Computed values

We ran r²SCAN+rVV10 on the reaction O-H* + O-AlMe2* → (O)2AlMe* + CH4 (later ligand exchange; following O-H* + AlMe3 → O-AlMe2* + CH4; the grafted Al is bonded to one O and one OH of the surface) on amorphous InGaZnO$_4$ surface with an OH density of 6.9 nm⁻² (1.16 nm² surface cell) (remark: this method missed its lab check on barriers; one patch of a glass that a learned potential made) and found that its E$_a$ is 0.89 eV and its reverse activation barrier measured from the adsorbed final state is 1.61 eV.